DFT results

| compound | space group | case | method | remark | result |
|---|---|---|---|---|---|
| the reaction Mo(NH3)F* → MoF* + NH3* on Mo/N-terminated β-Mo2N(001) | - | - | rev-vdW-DF2 | - | Mo-N bond length in the transition state (breaking bond) 2.46 Å; imaginary frequency of the transition state (magnitude, rigid slab) 112 cm-1; net charge on the adsorbate at the saddle point (Bader partitioning) 0.05 e; ZPVE correction to the forward barrier height -0.02 eV |
| anosovite-type tantalum(V) nitride | - | As interstitial defect (Asᵢ) | r2SCAN with HSE06 band edges | a lower state may be missing | E_ZPL (hole capture, initial charge +1) 1.30 eV; relaxation energy E_rel (hole capture, initial charge +1) 0.60 eV; mean phonon energy ħω for hole capture at q = +1 52 meV; lower bound on the Huang–Rhys factor S for hole capture in charge state +1 11.4; classical nonradiative hole-trapping barrier (defect charge +1 before capture) 0.20 eV; luminescence band width at 300 K for capture of a hole by the defect with charge +1 0.47 eV |
| AlN₂Ti | I4₁/amd, #141 | V_N–O complex, O next to 3 Al and 3 Ti, including the vacancy's formation, O taken from H2O with release of H2, removed N referred to the pure element | r2SCAN+rVV10 on rescaled r2SCAN geometries | not checked against measurements | E_sol (no ZPE) 0.79 eV; solution energy including r2SCAN zero-point energy 0.56 eV |
| the aqueous oxidation of the Si-Si bond of Si(OSiH3)(SiH3)(OH)-SiH3 (a cluster model of silicon with oxygen) by H2O2 | - | 3 further explicit waters, etchant at 1 mol/L, an alternative to the lowest path found, multistep oxidation | r2SCAN-D4/SMD//B3LYP-D4 | this method missed its lab check | Gibbs free energy barrier at 25 °C (largest rise from the reactants or any preceding minimum) 60.3 kJ/mol |
| niobium arsenide | I4₁md, #109 | unsupported nanowire of diameter 1.02 nm with its axis along [100], made, 16 atoms/cell, cell formula Nb₈As₈ | r2SCAN | partly reconstructed from the ideal cut; magnetic here, unlike the bulk, perhaps spuriously | mean bond-length relaxation (d_relaxed − d_ideal)/d_ideal from the ideal cut -0.4 %; max. NW cross-sectional width (nucleus to nucleus) 9.8 Å |
| amorphous In-Ga mixed oxide with a molar In-to-Ga ratio of 3:1 | - | O atom (bonded to 1 In and 2 Ga; 2.88 Å from the defect) at an O vacancy (charge +2; the missing O was bonded to 2 In and 2 Ga; nearest metals In at 2.2 Å, Ga at 2.4 Å, In at 2.5 Å, Ga at 2.6 Å and Ga at 3.4 Å) | LAK on r2SCAN geometries | such values missed their lab check; a learned potential made the glass; includes a lasting rearrangement of the glass | C_Q (e²qQ/h) of ¹⁷O 4.53 MHz |
| gaseous HfH4 | - | name: hafnium tetrahydride | ωB97M-V//ωB97X-D3(BJ) | - | energy of the rearranged cation relative to the cation at the neutral geometry -2.11 eV; energy of the relaxed anion relative to the anion at the neutral geometry -0.10 eV |
| the Σ21 (541)[-111] symmetric tilt grain boundary in fcc Ir | - | - | LAK + Landauer transport | the same calculation in r2SCAN missed its lab check | areal resistance 0.463 fΩ m²; average electron reflection coefficient 47.9 %; conductance per area from the Landauer formula 1.034 ×10¹⁵ S/m² |
| monoclinic hafnia | - | S-vacancy pair (S(O)–Vac(O)), at the energy minimum of the migration path | r2SCAN | a rival form or path lies close; not checked against measurements | min eig(P_ij), elastic dipole tensor, q = +2, E_F − E_VBM = 0 (positive for expansion) 5.8 eV; intermediate principal double-force moment of the defect (elastic dipole, positive = expansive), charge +2, Fermi level at the top of the valence band 12.6 eV; elastic dipole tensor, max. principal value (q = +2, E_F at VBM, > 0 for expansion) 16.3 eV |
| tetragonal (P42/nmc) HfO2 with Y on 6.25% of the cation sites, Sc on 6.25% of the cation sites and compensating vacancies on 3.12% of the O sites | - | stress-free, one quasi-random Hf28Y2Sc2O62 cell | PBEsol | the same calculation in r2SCAN+rVV10 missed its lab check; the tetragonal cell is distorted, and is tetragonal only on average | energy relative to the polar orthorhombic Pca2_1 phase -8.9 meV per formula unit |
| low-density non-crystalline InGaZnO₄ (mass density 5.24 g/cm³) | - | O atom (bonded to 4 In at 2.11 to 2.37 Å), undefected host, quenched structure no. 8 | r2SCAN | such values missed their lab check; a learned potential made the glass | C_Q (e²qQ/h) of ¹⁷O -1.13 MHz; η (EFG) 0.85 |
| the reaction cyclo[CH(O)CHCHCHCH]* → CHCHCHCHCHO* on Co(0001) | - | - | r2SCAN+rVV10//rev-vdW-DF2 | not checked against measurements | reaction energy E_rxn, non-interacting separate adsorbates 0.03 eV |
| Mg-Ta co-doped wurtzite AlN with 16.7% Mg and 8.33% Ta on the cation sites | - | (0001) film, in-plane biaxial strain 0%, a single quasi-random Al₃₆Mg₈Ta₄N₄₈ configuration, best (lowest) unconstrained path found for reversing P in 48 f.u. | HSE06 on r2SCAN+rVV10 geometries | - | calculated energy band gap (at the transition state) 2.96 eV |
| zinc-blende indium(III) phosphide | - | Ca atom occupying an In lattice site (Ca(In)), q = -1 | PBEsol | - | Ca self-force constant (same in all directions) 6.8 eV/Å² |
| cleavage of the Si–O bond by aqueous F⁻ in the Si(OH)₃-OSiH₃ cluster model of SiO₂ | - | 2 additional explicit water molecules, 1 M etchant, associative mechanism | ωB97M-V/SMD//B3LYP-D4 | this method missed its lab check | Gibbs free energy barrier at 25 °C (largest rise from the reactants or any preceding minimum) 44.5 kJ/mol; log10 k (Eyring, per bond, k in s⁻¹, 25 °C, 1 M etchant) 5.0; log10 of the bimolecular Eyring rate constant per bond (L mol⁻¹ s⁻¹, 25 °C, dilute limit) 5.6 |
| InH + H₂O⁺ product channel in the gas-phase dissociation of InH(OH₂)⁺ | - | - | ωB97M-V//ωB97X-D3(BJ) | not checked against measurements | dissociation energy at 0 K 5.53 eV |
| amorphous In-Ga-Zn oxide (In:Ga:Zn = 3:1:2) | - | O atom (bonded to 1 In and 3 Zn; 2.80 Å from the defect) at an O vacancy (charge +2; the missing O was bonded to 1 In, 1 Ga and 2 Zn; nearest metals Ga at 1.9 Å, In at 2.4 Å, Zn at 2.4 Å, Zn at 2.9 Å and Zn at 3.0 Å) | HSE06 on r2SCAN geometries | such values missed their lab check; a learned potential made the glass; includes a lasting rearrangement of the glass | C_Q (e²qQ/h) of ¹⁷O -2.76 MHz |
| gas-phase reaction [CdBr2]2 → 2 CdBr2 | - | - | CCSD(T)//PBE0-D3(BJ) | not checked against measurements | dissociation enthalpy at 298 K 87.1 kJ/mol |
| gas-phase reaction Pt(Me-amd)2 → Pt(Me-amd) + Me-amd | - | Me-amd: N,N'-dimethylacetamidinato | PBE0-D3(BJ) | not checked against measurements | bond dissociation energy at 298 K (as an enthalpy) 454.0 kJ/mol; entropy change of the reaction at 298 K and 1 bar 221 J/(mol K) |
| clean Si(001)-2×1, strained by −3.0% in its plane, with its top layer of Sb | - | reaction 2 Sb (top layer) → Sb2(g) + a dimer vacancy (desorption of a group V dimer) at the two atoms of one dimer (bare Sb and bare Sb), 2.22 nm² cell | r2SCAN+rVV10 | not checked against measurements; for the first to leave a perfect terrace | ΔE‡ 3.01 eV; backward barrier from the adsorbed products 0.19 eV; max(E_j − E_i) over all states i and later states j of the reaction path, including the desorbed state 3.66 eV |
| dissociative ionization of gaseous Ir(CO) to Ir + CO⁺ + 2 e⁻ by electron impact | - | - | r2SCAN-D4//ωB97X-D3(BJ) | not checked against measurements | thermochemical threshold at 0 K 16.97 eV |
| 4H-silicon carbide | - | Zn atom occupying a Si lattice site (Zn(Si)), 4H polytype, charge +1, spin 3/2, on the hexagonal site of Si, about C3v symmetry, nucleus: C with 3 Si at 1.87 Å and 1 Zn at 2.08 Å, with the most spin, mean of 4 alike | r2SCAN on HSE06 geometries | in a test radical the isotropic part was over 25% off the all-electron value | isotropic HFCC for ¹³C 18.1 MHz; dipolar ¹³C hyperfine coupling constant T (A∥ = a_iso + 2T) 10.7 MHz |
| perovskite CaTiO3 with 1 Al for Ti and 1 interstitial H in 8 formula units | - | lowest arrangement found, stress-free, space group P1, pseudocubic axes a ≤ b ≤ c | PBEsol on r2SCAN+rVV10 geometries | this method missed its lab check | optical relative permittivity parallel to a 5.79; clamped-ion permittivity along the b axis 5.83; optical dielectric constant along the c axis 5.74 |
| methylated amorphous SiO2 (a model of SiOCH), with 2.8 Si-CH3 and 1.4 OH per nm² | - | inhibitor layer of phenol (bound by phenol → C6H5O* + H*, opening a bond of the surface), 1.45 nm² cell | HSE06-D3(BJ)//r2SCAN+rVV10 | r2SCAN+rVV10 missed its lab check on layers' densities and losses; one patch of a glass that a learned potential made; the slab may have a lower form; this layer may not form | saturation packing density, limited by available sites or by a loss of over 0.5 eV in energy gain relative to the first molecule 3.4 molecules per nm² |